Simulation summary

HfZrSeO5 in Pm, #6 (-1.5% uniaxial strain along [010]) was studied in MVS, where its calculated band gap equals 1.28 eV.
Within HSE06, Zr2TiCN2 in P3m1, #156 is found to have a calculated band gap of 0.00 eV.
Within HSE06, Pd2CoNi4 in Imm2, #44 (on the lattice of Fe2CoNi4) is found to have a calculated band gap of 0.00 eV.
Zn4O3S in I-42m, #121 (+0.8% uniaxial strain along [110]) was studied in HSE06, where its calculated band gap equals 2.29 eV.
Cs3In3Sb2 in R-3m, #166 was studied in HSE06, where its calculated band gap equals 0.00 eV.
Within LDA, C6H4F4Br2As2 in P-1, #2 is found to have a calculated band gap of 1.90 eV.
Within AM05, La2Y3LuO9 in P3m1 (-2.4% uniaxial strain along [0001]) is found to have a calculated band gap of 4.00 eV.
PbCd4Se5 in I-4, #82 was studied in TPSSh, where its calculated band gap equals 2.11 eV.